Simulation summary

When Rb2LiPdF6 [I4/mmm] is calculated with r2SCAN, the electron band mass is 36.00 m_0.
When YVO$_3$ [#74] is calculated with r²SCAN+U, the electron band mass is 4.20 m_0.
When Fe$_5$Si$_3$O$_{12}$ [#9] is calculated with r²SCAN+U, the electron band mass is 16.00 m_0.
We ran r²SCAN+rVV10 on Cs$_3$NdTm$_2$Se$_6$ [#12] and found that its electron band mass is 0.47 m_0.
We ran r2SCAN on Gd$_2$NF$_3$ [#72] and found that its electron band mass is 0.85 m_0.
When C10H10BrClN2OS [P-1] is calculated with r²SCAN+rVV10, the electron band mass is 2.40 m_0.
When plutonium tetrachloride [#13] is calculated with r²SCAN+rVV10, the electron band mass is 19.00 m_0.
When Ba$_5$AlMo$_2$O$_{11}$ [#62] is calculated with r²SCAN+U, the electron band mass is 40.00 m_0.
We ran r²SCAN+U on FrZnNiF$_6$ [#74] and found that its electron band mass is 7.00 m_0.
When NaGe$_3$AsP$_2$ [#26] is calculated with r2SCAN, the electron band mass is 0.45 m_0.
When tungsten(VI) oxide [#14] is calculated with r2SCAN, the electron band mass is 0.44 m_0.
We ran r2SCAN on Mg$_2$SnGeN$_4$ [#31] and found that its electron band mass is 0.21 m_0.